Computed values

compound; symmetry; case; functional; remark; result
Ho2MgNi2; P4/mbm; -; r2SCAN; -; "density 8.00 g/cc; energy relative to the most stable decomposition products 8 meV per atom; total DOS at the Fermi energy 0.71 per eV per atom"
Tl2GeI4; Pbam; -; r²SCAN+rVV10; -; "density 6.02 g/cc; atomization energy per atom 2.60 eV per atom"
In3Te4Cl; Cm; -; r²SCAN+rVV10; without LO-TO splitting; maximum zone-center phonon frequency (no LO-TO splitting) 324 cm⁻¹
Ta3Te2; Cmme; -; r²SCAN+rVV10; -; formation energy from the elements -0.20 eV per atom
BaZnOTe; R3m; -; r2SCAN; -; high-frequency dielectric constant ε∞ (r2SCAN) 5.52
lithium tungstate (Li2WO4); P-1; window: 700 1400; PBEsol; with a line 82% as strong at 834 cm⁻¹; Raman shift of the strongest line from 700 to 1400 cm⁻¹ 748 cm⁻¹
CuNbCl6; P3; -; HSE06; -; calculated Eg^dir 1.92 eV
WGaAl4; P6322; -; r2SCAN; -; ρ(300 K) 9.4 uOhm cm